DFT results

Crystal  Symmetry  System  Theory  Remark  Formation energy [eV]
SiGe5N8  I-4  neutral Si antisite on the Ge site (site 2 of 2), 28-atom supercell, elemental reference states  PBE+D3  doubtful: it includes the strain energy of another functional's geometry  -2.81